Relaxed structures from a DFT study of Fe on In's site at the In core of the 90° Shockley partial in InP (F-43m)

They can include metastable forms and reference structures, such as a clean host or a free molecule. Learned potentials proposed many of the starting structures, and made any amorphous part.

The defect in the dipole's cell (FeIn287P288, net moment 5 μB), relaxed in r2SCAN:
576
Lattice="20.4103 -20.5032 0.021 22.9027 20.5032 -0.0398 0 0 16.707" pbc="T T T"
P 11.417 -10.663 0.022
P 21.136 -7.259 0.003
P 28.302 -7.268 0.003
In 8.952 -6.363 0.015
In 23.546 -6.398 0.001
In 30.703 -6.437 0.024
P 30.78 -3.869 0.01
P 37.692 -3.931 -0.001
P 8.853 -3.809 0.013
P 23.693 -3.837 -0.004
In 3.967 -2.975 0.005
In 1.12 0.43 -0.002
In 8.206 0.41 0.03
P 36.877 2.938 -0.007
P 22.065 2.99 -0.015
In 17.378 3.898 -0.008
In 24.482 3.865 -0.015
P 17.442 6.442 0.004
P 24.597 6.42 -0.007
P 31.883 6.362 0.039
In 19.831 7.282 -0.005
In 27.017 7.267 0
In 34.306 7.256 -0.007
P 12.651 9.775 -0.017
P 19.842 9.833 0.003
P 27.053 9.828 -0.006
In 15.041 10.62 0.031
In 22.237 10.695 -0.009
In 29.472 10.688 0.007
P 29.441 13.25 -0.015
P 22.184 13.253 -0.015
In 17.39 14.023 -0.004
In 24.589 14.108 -0.022
In 19.637 17.494 -0.032
P 3.55 -0.435 0.056
In 31.865 3.783 0.113
P 15.005 13.17 0.088
In 14.557 0.585 0.154
In 33.183 -3.09 0.289
P 33.93 -0.617 0.902
In 12.074 0.592 1.454
P 36.002 -0.629 1.743
P 12.753 -3.716 1.928
In 12.672 -6.293 2.03
P 30.045 -0.5 2.008
P 22.932 -0.423 2.049
In 25.376 0.446 1.988
In 40.851 0.451 2.037
P 11.429 3.031 2.013
In 6.759 3.894 2.034
In 13.79 3.935 2.045
In 9.069 7.277 2.03
In 23.225 17.514 2.048
P 22.847 20.061 2.041
P 17.625 -17.503 2.089
In 20.037 -16.643 2.094
P 19.912 -14.089 2.094
P 27.085 -14.062 2.067
In 15.03 -13.26 2.098
In 22.32 -13.238 2.092
P 15.035 -10.68 2.093
P 22.285 -10.681 2.09
P 29.45 -10.684 2.077
In 31.863 -9.911 2.085
In 10.215 -9.76 2.115
In 17.461 -9.81 2.092
In 24.685 -9.822 2.089
P 31.846 -7.37 2.092
P 24.719 -7.266 2.088
P 10.231 -7.174 2.102
P 17.51 -7.241 2.092
In 19.94 -6.397 2.09
In 27.119 -6.424 2.087
P 27.224 -3.865 2.078
P 5.224 -3.813 2.106
P 20.091 -3.836 2.091
In 36.512 -3.143 2.102
In 22.517 -2.965 2.078
In 29.621 -3.043 2.095
In 7.648 -2.913 2.139
In 15.279 -2.922 2.054
P 15.902 -0.435 2.102
In 4.794 0.432 2.128
In 18.275 0.427 2.1
P 4.394 2.977 2.071
P 18.507 2.983 2.082
P 25.705 2.993 2.061
In 35.543 3.724 2.08
In 28.159 3.825 2.072
In 20.898 3.855 2.082
P 35.507 6.321 2.069
P 21.006 6.412 2.085
P 28.242 6.392 2.082
P 13.844 6.469 2.08
In 30.675 7.242 2.132
In 16.247 7.26 2.092
In 23.405 7.282 2.084
P 16.246 9.806 2.115
P 23.437 9.841 2.082
P 30.705 9.823 2.096
In 18.636 10.661 2.093
In 25.847 10.7 2.082
P 18.585 13.215 2.094
P 25.812 13.262 2.071
In 20.971 14.087 2.076
In 28.229 14.13 2.077
P 20.838 16.644 2.057
In 34.225 -6.544 2.222
P 7.25 -0.374 2.246
P 33.032 2.884 2.251
P 34.165 -4.005 2.41
In 32.348 0.416 2.651
P 12.322 -0.417 3.854
In 28.821 0.426 4.04
In 37.085 0.429 3.992
In 11.646 -2.882 4.088
P 26.433 -0.437 4.131
P 39.566 -0.435 4.055
In 1.138 0.436 4.149
P 14.926 2.974 4.122
P 36.849 2.973 4.149
P 7.881 3.101 4.143
In 39.29 3.844 4.13
In 10.272 3.934 4.111
P 10.259 6.476 4.12
P 24.437 16.651 4.141
In 19.637 17.528 4.133
P 21.229 -17.516 4.181
In 23.631 -16.659 4.184
P 16.275 -14.099 4.181
P 23.508 -14.105 4.18
In 25.904 -13.252 4.173
In 18.696 -13.236 4.18
P 11.42 -10.677 4.195
P 18.672 -10.674 4.179
P 25.855 -10.7 4.175
In 28.253 -9.877 4.171
In 13.833 -9.762 4.173
In 21.088 -9.825 4.177
P 21.134 -7.265 4.176
P 28.249 -7.334 4.176
P 13.859 -7.178 4.152
In 30.663 -6.602 4.188
In 16.309 -6.357 4.183
In 23.541 -6.4 4.173
In 9.031 -6.235 4.193
P 30.641 -4.076 4.167
P 37.703 -3.903 4.204
P 16.428 -3.794 4.189
P 23.68 -3.843 4.168
P 9.067 -3.63 4.197
In 3.938 -2.988 4.183
In 18.896 -2.962 4.178
In 26.086 -2.985 4.162
P 3.543 -0.444 4.171
P 19.36 -0.431 4.23
In 14.717 0.404 4.19
In 21.789 0.439 4.175
P 29.353 2.946 4.184
P 22.087 2.99 4.165
In 17.314 3.832 4.161
In 24.503 3.858 4.155
P 17.409 6.39 4.18
P 24.616 6.421 4.165
P 31.878 6.353 4.244
In 19.803 7.25 4.173
In 34.309 7.24 4.164
In 12.657 7.281 4.169
In 27.034 7.282 4.166
P 12.643 9.822 4.175
P 19.828 9.806 4.177
P 27.08 9.851 4.165
In 15.051 10.611 4.211
In 22.223 10.678 4.171
In 29.502 10.735 4.175
P 22.174 13.236 4.164
P 29.509 13.316 4.159
In 17.393 14.043 4.189
In 24.576 14.095 4.157
In 31.847 3.773 4.333
P 15.026 13.151 4.265
In 8.366 0.583 4.385
In 32.925 -3.127 4.49
P 32.249 -0.637 5.128
In 10.854 0.586 5.663
P 30.17 -0.635 5.949
P 36.12 -0.502 6.136
In 40.819 0.435 6.147
In 29.582 -3.131 6.239
P 11.436 3.036 6.176
In 20.889 3.842 6.25
In 13.827 3.852 6.229
In 28.125 3.855 6.246
P 13.838 6.408 6.241
In 9.071 7.269 6.224
P 25.802 13.243 6.243
In 20.971 14.095 6.249
In 28.217 14.106 6.24
P 20.833 16.654 6.225
In 23.222 17.525 6.227
P 22.851 20.075 6.192
P 17.601 -17.515 6.262
In 20.02 -16.657 6.267
P 19.901 -14.098 6.269
P 27.085 -14.069 6.275
In 15.071 -13.215 6.27
In 22.312 -13.248 6.268
P 22.276 -10.689 6.267
P 29.452 -10.687 6.263
P 15.051 -10.648 6.259
In 31.857 -9.889 6.293
In 10.217 -9.764 6.282
In 17.476 -9.798 6.268
In 24.676 -9.831 6.261
P 24.705 -7.276 6.263
P 31.846 -7.347 6.302
P 10.231 -7.178 6.278
P 17.521 -7.236 6.266
In 27.108 -6.452 6.265
In 19.949 -6.396 6.265
In 12.67 -6.294 6.265
P 27.188 -3.898 6.261
P 5.2 -3.845 6.262
P 20.098 -3.84 6.26
P 12.74 -3.711 6.271
In 36.505 -3.051 6.276
In 22.522 -2.972 6.26
In 7.612 -2.924 6.261
In 15.247 -2.908 6.304
P 6.995 -0.436 6.314
P 22.934 -0.432 6.273
In 4.627 0.425 6.296
In 18.125 0.435 6.305
In 25.344 0.46 6.251
P 4.385 2.983 6.258
P 18.485 2.98 6.255
P 25.685 3.004 6.256
In 35.637 3.847 6.279
In 6.761 3.885 6.259
P 21 6.402 6.259
P 28.231 6.415 6.264
P 35.556 6.408 6.255
In 16.231 7.243 6.271
In 23.403 7.268 6.252
In 30.662 7.268 6.308
P 16.242 9.793 6.297
P 23.433 9.828 6.256
P 30.701 9.841 6.271
In 18.634 10.647 6.266
In 25.844 10.683 6.253
P 18.593 13.199 6.266
In 34.235 -6.534 6.368
P 15.668 -0.373 6.42
P 33.217 2.941 6.432
P 34.189 -3.989 6.486
In 33.841 0.464 6.822
P 10.591 -0.426 8.053
In 29.124 0.435 8.192
In 37.358 0.405 8.169
In 25.897 -13.207 8.349
In 28.277 -9.824 8.347
P 13.891 -7.217 8.334
P 23.693 -3.837 8.349
In 26.099 -2.961 8.343
In 11.269 -2.898 8.261
P 39.745 -0.453 8.28
P 26.637 -0.433 8.261
In 21.738 0.443 8.345
P 36.877 2.938 8.346
P 7.938 2.978 8.323
P 22.064 2.99 8.347
P 29.39 2.976 8.312
P 15.004 3.1 8.344
In 10.301 3.883 8.28
In 24.481 3.864 8.343
In 39.292 3.856 8.325
P 10.257 6.431 8.306
P 24.597 6.42 8.349
In 12.662 7.228 8.336
In 19.831 7.281 8.349
In 34.307 7.257 8.348
P 12.651 9.774 8.344
P 27.052 9.828 8.348
In 22.236 10.694 8.345
P 29.44 13.249 8.339
P 22.183 13.252 8.339
In 24.587 14.106 8.332
P 24.454 16.663 8.315
In 19.637 17.494 8.322
P 21.219 -17.518 8.357
In 23.618 -16.657 8.362
P 16.279 -14.087 8.362
P 23.511 -14.098 8.357
In 18.7 -13.232 8.361
P 11.417 -10.662 8.377
P 18.673 -10.671 8.358
P 25.873 -10.656 8.351
In 13.843 -9.788 8.355
In 21.09 -9.82 8.356
P 21.136 -7.259 8.356
P 28.302 -7.268 8.355
In 8.951 -6.364 8.368
In 16.327 -6.367 8.363
In 23.546 -6.398 8.354
In 30.703 -6.438 8.377
P 30.781 -3.87 8.363
P 37.691 -3.932 8.353
P 8.852 -3.81 8.365
P 16.467 -3.807 8.372
In 3.964 -2.977 8.359
In 18.92 -2.977 8.356
P 3.534 -0.439 8.419
P 19.324 -0.441 8.371
In 1.109 0.429 8.355
In 8.193 0.404 8.384
In 17.377 3.899 8.351
P 17.441 6.443 8.358
P 31.883 6.363 8.393
In 27.017 7.266 8.354
P 19.841 9.833 8.357
In 15.041 10.62 8.386
In 29.472 10.687 8.361
P 15.005 13.17 8.442
In 17.39 14.022 8.35
In 31.865 3.783 8.467
In 33.183 -3.09 8.642
In 14.561 0.586 8.559
P 33.931 -0.617 9.255
In 12.086 0.588 9.852
P 36.003 -0.629 10.096
P 12.748 -3.701 10.287
In 25.381 0.446 10.345
P 17.624 -17.504 10.443
In 20.036 -16.645 10.448
P 19.912 -14.09 10.446
P 27.085 -14.069 10.423
In 22.32 -13.239 10.445
P 15.036 -10.681 10.447
P 22.285 -10.682 10.442
P 29.448 -10.684 10.431
In 31.86 -9.909 10.443
In 17.463 -9.816 10.448
In 24.685 -9.823 10.442
P 31.845 -7.369 10.447
P 24.72 -7.267 10.44
In 19.944 -6.4 10.447
In 27.12 -6.424 10.439
In 12.671 -6.283 10.39
P 27.226 -3.865 10.43
In 22.521 -2.968 10.434
In 29.622 -3.043 10.448
In 15.261 -2.872 10.443
P 30.049 -0.5 10.359
P 22.94 -0.427 10.413
In 40.847 0.45 10.393
P 4.396 2.978 10.425
P 11.431 3.028 10.372
P 18.495 2.983 10.442
P 25.706 2.993 10.417
In 35.544 3.724 10.434
In 28.161 3.825 10.426
In 6.765 3.886 10.389
In 13.806 3.902 10.436
In 20.888 3.852 10.441
P 35.507 6.321 10.423
P 13.846 6.443 10.444
P 21.001 6.409 10.44
P 28.243 6.393 10.436
In 9.066 7.276 10.384
In 16.243 7.254 10.449
In 23.401 7.28 10.439
P 23.435 9.839 10.436
P 30.706 9.825 10.45
In 18.633 10.657 10.448
In 25.846 10.699 10.436
P 18.584 13.211 10.448
P 25.812 13.261 10.425
In 20.969 14.085 10.43
In 28.228 14.129 10.43
P 20.836 16.642 10.411
In 23.224 17.512 10.403
P 22.842 20.059 10.4
In 15.03 -13.261 10.452
In 10.215 -9.757 10.47
P 10.232 -7.17 10.456
P 17.516 -7.25 10.454
P 5.223 -3.815 10.459
P 20.097 -3.841 10.45
In 36.512 -3.143 10.456
In 7.647 -2.915 10.491
In 4.785 0.432 10.484
In 18.207 0.432 10.485
In 30.676 7.243 10.486
P 16.244 9.801 10.47
In 34.224 -6.544 10.576
P 7.24 -0.377 10.599
P 33.033 2.885 10.604
P 15.798 -0.361 10.651
P 34.165 -4.005 10.763
In 32.35 0.416 11.004
P 12.512 -0.408 12.246
In 37.084 0.428 12.346
In 11.654 -2.85 12.447
P 39.563 -0.436 12.41
In 28.827 0.427 12.392
P 21.229 -17.516 12.534
In 23.631 -16.659 12.537
P 16.275 -14.101 12.534
P 23.506 -14.105 12.533
In 25.903 -13.253 12.526
In 18.697 -13.242 12.533
P 11.421 -10.676 12.548
P 18.675 -10.681 12.532
P 25.854 -10.701 12.528
In 28.251 -9.876 12.524
In 13.834 -9.761 12.526
In 21.09 -9.829 12.53
P 21.139 -7.27 12.529
P 28.248 -7.333 12.529
P 13.861 -7.177 12.505
In 30.661 -6.599 12.542
In 16.311 -6.355 12.537
In 23.544 -6.403 12.526
In 9.036 -6.226 12.547
P 30.641 -4.074 12.52
P 16.43 -3.795 12.543
P 23.685 -3.847 12.521
P 9.073 -3.616 12.549
In 3.939 -2.989 12.537
In 18.896 -2.961 12.532
In 26.09 -2.987 12.516
P 3.542 -0.446 12.529
P 26.442 -0.439 12.483
In 1.137 0.436 12.505
In 21.778 0.437 12.529
P 14.917 2.807 12.474
P 29.356 2.947 12.537
P 22.084 2.987 12.519
P 36.849 2.972 12.503
P 7.893 3.092 12.499
In 17.268 3.804 12.517
In 39.289 3.842 12.484
In 10.278 3.941 12.467
In 24.5 3.857 12.508
P 17.396 6.368 12.534
P 24.615 6.42 12.519
P 10.26 6.481 12.474
In 19.791 7.236 12.527
In 34.309 7.241 12.518
In 12.661 7.277 12.525
In 27.034 7.283 12.52
P 12.643 9.818 12.529
P 19.823 9.796 12.531
P 27.081 9.853 12.518
In 22.217 10.673 12.525
In 29.503 10.739 12.529
P 22.172 13.232 12.517
P 29.513 13.321 12.512
In 17.393 14.041 12.542
In 24.575 14.093 12.511
P 24.437 16.649 12.495
In 19.637 17.526 12.487
P 37.702 -3.905 12.558
P 19.349 -0.431 12.583
Fe 14.699 0.425 12.562
P 31.879 6.354 12.597
In 15.05 10.609 12.565
P 15.026 13.149 12.619
In 8.405 0.575 12.708
In 31.848 3.774 12.686
In 32.926 -3.127 12.843
P 32.251 -0.637 13.482
In 10.92 0.575 13.985
P 30.172 -0.634 14.303
P 36.12 -0.502 14.491
In 40.819 0.435 14.501
P 11.434 3.035 14.53
In 13.84 3.813 14.549
P 22.851 20.075 14.547
P 17.601 -17.515 14.616
In 20.02 -16.658 14.621
P 19.901 -14.1 14.624
P 27.085 -14.071 14.627
In 15.072 -13.217 14.622
In 22.312 -13.249 14.623
P 15.052 -10.651 14.61
P 22.276 -10.691 14.622
P 29.45 -10.683 14.615
In 31.856 -9.886 14.643
In 10.217 -9.761 14.635
In 17.478 -9.807 14.619
In 24.676 -9.831 14.614
P 24.706 -7.277 14.618
P 10.232 -7.175 14.631
P 17.528 -7.247 14.61
In 27.108 -6.452 14.62
In 19.953 -6.399 14.615
In 12.671 -6.292 14.616
P 27.189 -3.898 14.616
P 5.206 -3.839 14.616
P 20.103 -3.845 14.609
P 12.741 -3.709 14.621
In 29.583 -3.129 14.593
In 36.505 -3.051 14.63
In 22.526 -2.976 14.611
In 7.62 -2.917 14.615
In 15.234 -2.86 14.626
P 22.945 -0.437 14.613
P 15.57 -0.306 14.63
In 4.649 0.428 14.64
In 18.064 0.434 14.631
In 25.352 0.46 14.599
P 4.388 2.984 14.609
P 18.474 2.975 14.602
P 25.687 3.004 14.607
In 20.879 3.839 14.599
In 35.637 3.847 14.633
In 6.765 3.882 14.61
In 28.127 3.856 14.598
P 13.842 6.38 14.584
P 20.997 6.399 14.611
P 28.232 6.416 14.616
P 35.556 6.407 14.608
In 16.228 7.237 14.622
In 9.068 7.273 14.575
In 23.399 7.267 14.604
P 23.433 9.828 14.609
P 30.701 9.843 14.624
In 18.632 10.643 14.619
In 25.844 10.685 14.606
P 18.592 13.196 14.62
P 25.804 13.245 14.596
In 20.971 14.093 14.602
In 28.219 14.11 14.594
P 20.833 16.653 14.579
In 23.222 17.524 14.58
P 31.845 -7.344 14.654
In 34.235 -6.534 14.722
P 7.028 -0.422 14.651
In 30.663 7.269 14.661
P 16.24 9.787 14.65
P 34.189 -3.989 14.84
P 33.217 2.941 14.786
In 33.841 0.464 15.176
P 10.592 -0.434 16.368
In 29.124 0.434 16.546
In 37.358 0.405 16.524
In 11.272 -2.903 16.612
P 39.745 -0.453 16.634
P 26.637 -0.432 16.614
In 10.299 3.891 16.631
P 21.221 -17.519 16.71
In 23.62 -16.657 16.715
P 16.279 -14.088 16.715
P 23.511 -14.098 16.711
In 18.7 -13.232 16.715
In 25.897 -13.205 16.7
P 18.673 -10.671 16.712
P 25.873 -10.655 16.704
In 13.843 -9.792 16.705
In 21.09 -9.82 16.71
In 28.277 -9.823 16.701
P 13.893 -7.222 16.68
In 16.328 -6.371 16.694
P 16.469 -3.812 16.676
In 18.92 -2.975 16.698
In 26.099 -2.961 16.697
P 19.332 -0.44 16.673
In 21.743 0.443 16.672
P 7.937 2.982 16.679
P 29.39 2.976 16.665
P 15.004 3.102 16.686
In 39.292 3.856 16.678
P 10.258 6.437 16.655
In 12.664 7.228 16.671
P 24.457 16.665 16.668
